Relaxed structures from a DFT study of interstitial H near the interface of amorphous La2O3 on amorphous HfO2

They can include metastable forms and reference structures, such as a clean host or a free molecule. Learned potentials proposed many of the starting structures, and made any amorphous part.

A periodic cell (HHf80La72O268, charge -1), relaxed in HSE06:
421
Lattice="11 11 0 -11 11 0 0 0 24.8596" pbc="T T T"
La 1.9 9.278 0.031
La -9.055 9.287 0.055
O 4.431 6.197 0.315
Hf -1.393 7.14 0.31
O 4.438 17.181 0.321
Hf -1.354 18.183 0.294
La 1.14 4.802 0.445
O -2.745 13.245 0.36
O 8.24 13.212 0.355
La 1.148 15.812 0.405
O 0.499 7.509 0.83
O 0.643 10.916 0.837
O 0.53 18.534 0.833
La -3.392 10.576 0.915
La 7.553 10.605 0.876
O -10.302 10.922 0.875
La -6.527 12.969 1.136
La 4.438 12.958 1.083
O -2.197 8.54 1.434
La -3.463 15.413 1.415
O -2.185 19.602 1.37
O 0.28 2.99 1.531
La -3.483 4.357 1.451
O 5.881 8.642 1.532
O 0.267 14.012 1.506
O -1.517 5.6 1.633
O -5.103 8.621 1.569
O -1.525 16.68 1.652
O -8.146 8.707 2.023
O 2.787 8.722 1.991
O -4.932 11.585 2.331
O 6.044 11.63 2.322
O -6.604 14.71 2.574
O 4.442 14.663 2.572
La 4.041 6.037 2.831
La 4.062 16.889 2.814
O 1.552 5.607 2.862
La 0.781 11.784 2.937
O 1.581 16.6 2.853
O -4.561 5.816 3.045
La -10.159 11.764 2.989
O 3.225 11.875 2.992
O -4.577 16.848 3.002
La 0.869 7.86 3.226
La -6.416 9.766 3.212
La 4.535 9.835 3.157
O -7.682 11.855 3.171
La -3.172 18.733 3.306
La 0.925 18.866 3.266
La -3.239 7.736 3.401
O -1.542 11.252 3.431
O -2.892 3.467 3.521
O 9.565 11.293 3.518
O -2.887 14.532 3.5
La -0.425 4.157 3.584
La -0.369 15.184 3.576
La 7.574 12.205 4.119
La -3.436 12.309 4.066
O -1.163 7.747 4.404
O 6.809 9.449 4.41
O -9.844 9.932 4.434
O 1.041 9.956 4.409
O -1.131 18.767 4.366
O 1.073 2.599 4.504
O 1.116 13.565 4.484
O -4.307 9.403 4.558
La 3.636 13.596 4.598
La -7.473 13.766 4.58
O 3.946 7.982 4.664
O -7.032 8.124 4.924
O 4.162 5.04 5.049
La -4.467 15.648 5.033
O 4.167 15.951 5.024
La -4.424 4.59 5.084
H 4.757 10.733 5.504
O -5.161 13.435 5.514
O 5.913 13.409 5.547
La -1.181 10.034 5.627
La 9.948 10.011 5.643
O -0.87 4.331 5.818
O -3.603 6.614 5.824
O -0.82 15.303 5.79
O -3.634 17.652 5.763
La 5.785 8.385 6.202
La 2.485 10.337 6.164
La -8.317 10.369 6.226
O -2.528 11.86 6.195
O 8.508 11.789 6.259
O 0.848 7.572 6.531
La -5.222 8.267 6.493
O 0.807 18.406 6.463
La 2.855 6.393 6.625
La -1.295 6.487 6.591
La 2.805 17.32 6.557
La -1.32 17.455 6.577
O 2.874 12.74 6.725
O -8.147 12.805 6.702
La 0.585 13.585 6.847
La 0.557 2.61 6.88
O -5.895 10.415 7.132
O -10.357 10.694 7.142
O 0.468 10.78 7.129
La 6.648 12.03 7.545
La -4.385 12.172 7.487
O 1.787 4.455 7.634
O -1.81 8.737 7.633
O 3.501 8.696 7.55
O -1.667 19.688 7.57
O 1.81 15.402 7.662
O -7.847 8.54 7.779
O 6.229 9.69 8.008
O 4.488 16.54 8.044
O 4.47 5.542 8.077
La -7.111 14.298 8.32
La 3.952 14.283 8.351
La 0.543 8.787 8.539
La 0.656 19.691 8.517
O 6.48 14.025 8.725
O -1.283 5.886 8.868
O -4.486 14.055 8.857
O -1.267 16.89 8.865
O -5.053 8.057 9.094
O 0.567 13.22 9.246
O 0.606 2.316 9.274
La -6.636 9.848 9.377
La 8.024 8.961 9.468
La 4.371 9.65 9.481
O -3.566 11.117 9.49
O 7.668 11.411 9.608
O 4.471 11.967 9.552
O -6.643 12.206 9.606
La -3.198 4.756 9.677
La -2.94 8.936 9.702
La -3.25 15.983 9.767
La 0.653 4.873 9.922
O 1.83 7.026 9.903
O 6.527 7.143 9.892
O 2.131 10.123 9.889
La 0.589 15.76 9.899
O -8.894 10.204 9.976
O 1.806 17.961 9.989
La 4.074 17.509 10.052
La 4.281 6.242 10.238
La 9.797 11.947 10.249
La -1.299 12.062 10.16
O -0.738 9.602 10.336
O -0.75 20.547 10.311
O 2.965 3.926 10.443
O 2.907 14.758 10.403
O -1.663 3.451 10.62
O -1.597 14.452 10.56
La -8.841 12.329 10.732
La 2.155 12.253 10.687
La 6.185 12.8 11.135
La -4.913 12.937 11.117
O 5.888 15.123 11.224
O -5.142 15.285 11.275
O 3.973 8.429 11.578
O -7.051 8.516 11.571
La 1.4 8.701 11.704
La 1.365 19.781 11.735
O -3.137 5.944 11.771
O -2.717 12.251 12.03
O 0.079 12.299 12.144
O 8.372 12.24 12.152
O -2.835 16.542 12.152
O 0.125 1.344 12.26
O -3.303 9.532 12.276
O 7.666 9.567 12.323
O 3.852 12.599 12.325
O -0.185 7.098 12.375
O -7.133 12.633 12.365
O 0.976 15.677 12.409
O 4.395 16.859 12.397
O -0.184 18.143 12.369
O 0.977 4.67 12.459
O 4.354 5.814 12.614
La -1.478 14.339 12.848
La 3.155 14.84 12.787
La -1.347 3.245 12.916
La 3.114 3.819 12.913
Hf -4.616 5.143 12.885
Hf -4.6 16.115 13.036
La -2.326 18.678 13.02
La -2.313 7.677 13.117
O -8.949 10.704 13.191
O 2.041 10.689 13.155
Hf -6.768 7.667 13.358
Hf 4.247 7.673 13.414
O -3.859 14.221 13.406
O 7.248 14.337 13.404
Hf -2.988 11.025 13.526
O 2.227 7.513 13.629
Hf 8.032 11.002 13.604
O -4.992 11.706 13.596
O 6.027 11.784 13.592
O 2.225 18.484 13.602
O -4.762 7.196 13.696
O 6.278 7.193 13.703
Hf 0.742 17.154 13.799
Hf 0.753 6.171 13.856
Hf -7.106 11.337 13.976
Hf 3.874 11.37 13.97
Hf 0.377 11.558 14.028
Hf 0.436 0.568 14.15
O -1.171 9.886 14.099
O 9.87 9.89 14.131
O -6.596 9.408 14.438
O 4.419 9.445 14.443
O -1.445 12.504 14.468
O 5.221 15.364 14.504
O -1.39 1.514 14.569
O 1.343 2.296 14.644
O 1.319 13.244 14.581
O -5.772 15.312 14.596
O -0.418 15.566 14.719
O -0.393 4.575 14.758
O 2.381 5.043 14.944
O -3.098 5.839 14.856
Hf 6.278 13.454 14.941
O 2.381 16 14.877
O -0.693 7.254 15.037
O 4.168 12.997 15.04
Hf -4.747 13.375 14.991
O -3.175 16.769 14.952
O -0.742 18.232 15.014
O -6.838 12.955 15.07
O -6.545 7.034 15.496
O 4.489 7.062 15.526
O -3.352 8.93 15.476
O 7.644 8.985 15.458
O -3.508 11.718 15.644
O 7.491 11.788 15.666
Hf -4.442 7.11 15.77
Hf 6.593 7.148 15.804
O -8.297 10.844 15.897
O 2.72 10.869 15.901
Hf 1.108 14.67 15.925
Hf 1.126 3.71 16.013
Hf -1.285 8.962 16.044
Hf -1.295 19.953 16.045
O -2.927 3.322 16.083
O -0.032 11.001 16.142
O -2.943 14.241 16.065
Hf 4.104 15.88 16.128
O -0.016 0.024 16.201
Hf 4.122 4.906 16.18
Hf -1.611 5.445 16.176
Hf -1.586 16.487 16.153
Hf -7.058 9.095 16.423
Hf 3.956 9.125 16.438
O -5.875 11.005 16.482
O 5.121 11.04 16.487
Hf -1.736 12.445 16.586
Hf 9.278 12.461 16.661
O 2.925 3.426 16.892
O 0.391 5.672 16.921
O -5.539 13.951 16.917
O 5.435 14.013 16.862
O 2.879 14.416 16.863
O 0.411 16.661 16.883
Hf -4.165 10.236 17.039
Hf 6.833 10.291 17.047
O -2.306 7.185 17.073
O -2.331 18.221 17.058
O -0.325 2.914 17.19
O -5.078 5.562 17.226
O -5.256 8.438 17.235
O 2.23 8.385 17.193
Hf -7.238 12.508 17.181
Hf 3.753 12.527 17.159
O -0.312 13.869 17.155
O 2.228 19.37 17.211
O 5.766 8.48 17.254
O -5.09 16.56 17.268
O -2.168 10.467 17.434
O 8.831 10.458 17.426
Hf 1.431 10.353 17.524
Hf -9.561 10.345 17.552
O 3.34 17.028 17.648
O 3.335 6.059 17.678
O -0.165 8.949 17.722
O -0.166 19.95 17.727
Hf -3.872 14.636 17.855
Hf 7.093 14.655 17.859
O -9.166 12.383 18.039
O 1.831 12.367 18.049
O -2.255 15.907 18.03
O -2.267 4.887 18.066
O -3.025 12.824 18.218
O 7.889 12.814 18.209
Hf 1.419 6.625 18.321
O -7.518 10.338 18.257
O 3.482 10.333 18.256
Hf 1.426 17.594 18.306
O 1.415 4.516 19.026
Hf 4.827 6.242 19.009
Hf -6.173 6.26 18.977
O -4.773 10.326 18.983
O 6.236 10.349 18.991
O 1.411 15.527 19.022
O 4.595 12.712 19.134
O -0.896 1.064 19.151
Hf 0.566 2.636 19.19
Hf -2.133 6.536 19.189
O -2.549 8.519 19.221
O 8.455 8.52 19.233
O -6.415 12.692 19.164
Hf 0.559 13.639 19.171
Hf -2.132 17.537 19.192
Hf -1.152 10.007 19.329
Hf 9.841 10.022 19.318
O -0.85 12.038 19.269
O 0.937 10.255 19.54
O -10.085 10.32 19.56
O -0.165 17.97 19.638
O -4.166 6.53 19.661
O -0.165 6.983 19.656
O -4.164 17.523 19.676
O 4.41 4.559 19.882
Hf 4.455 10.822 19.936
O -4.002 14.397 19.855
O 7.006 14.424 19.861
O 4.424 15.574 19.86
Hf -6.547 10.803 19.952
O 2.692 6.655 20.109
O -6.228 7.954 20.087
O 4.765 7.951 20.09
Hf 6.66 8.651 20.148
O 2.705 17.661 20.089
Hf -4.329 8.651 20.161
O -1.067 3.315 20.322
Hf 8.429 12.875 20.348
O -1.077 14.338 20.305
Hf -2.56 12.859 20.359
O -2.569 10.742 20.78
O 8.462 10.772 20.778
O 1.709 13.639 20.846
Hf -5.767 13.847 20.811
Hf 5.233 13.861 20.797
Hf 2.415 15.699 20.836
O 1.704 2.626 20.87
Hf 2.409 4.687 20.852
O -7.87 9.664 21.136
O 3.149 9.68 21.16
O -0.668 20.148 21.234
O -1.948 5.89 21.29
O -0.672 9.152 21.252
O -1.946 16.9 21.284
O -5.29 9.971 21.414
O 5.72 9.985 21.395
O 0.621 5.236 21.511
Hf -9.79 9.978 21.472
Hf 1.217 9.975 21.457
O 0.628 16.247 21.506
O 4.108 12.091 21.642
O 6.691 12.7 21.641
O -6.892 12.072 21.672
O -4.309 12.69 21.66
Hf -7.404 7.679 21.842
Hf 3.586 7.67 21.845
O -3.452 7.973 21.811
O 7.538 7.983 21.802
Hf -0.203 7.049 21.937
Hf -0.197 18.06 21.922
O -7.298 14.508 22.081
O 3.703 14.52 22.065
Hf -0.892 4.061 22.285
Hf -0.898 15.075 22.261
O -4.912 15.268 22.286
O 6.088 15.274 22.275
O -1.924 2.22 22.41
O 1.519 8.157 22.416
O -1.918 13.227 22.405
O 1.522 19.16 22.423
Hf -3.671 5.965 22.477
Hf -2.45 9.601 22.539
Hf 8.543 9.61 22.528
Hf -3.677 16.973 22.471
O 2.972 5.868 22.595
O 2.978 16.879 22.583
O -5.642 6.721 22.7
O 5.35 6.717 22.686
O -9.903 11.446 22.722
O 1.076 11.468 22.676
Hf 2.437 13.062 22.845
Hf -8.549 13.054 22.884
Hf 4.967 10.746 23.103
Hf -6.005 10.756 23.134
O -1.316 19.126 23.335
O 0.633 3.145 23.385
O -2.628 4.421 23.399
O -1.312 8.119 23.361
O 0.636 14.164 23.359
O -2.624 15.43 23.39
Hf -3.754 13.604 23.477
Hf 7.246 13.6 23.467
Hf 4.473 4.798 23.635
O -6.901 8.863 23.648
O 4.086 8.86 23.641
Hf 4.479 15.804 23.62
O -0.409 5.784 23.666
O -0.403 16.801 23.662
O -4.312 9.471 23.84
O 6.676 9.483 23.812
O -1.951 10.788 23.961
O 9.057 10.778 23.959
O -7.628 11.623 24.149
O 3.34 11.622 24.103
O -4.938 12.01 24.233
O 6.033 12.008 24.202
O -3.599 6.653 24.429
O -3.602 17.658 24.419
O 3.056 3.465 24.48
O 3.05 14.48 24.461
La -0.553 1.488 24.597
Hf -5.324 7.784 24.642
Hf 5.669 7.789 24.624
La -0.564 12.509 24.559
O -5.143 14.658 24.727
O 5.856 14.659 24.714
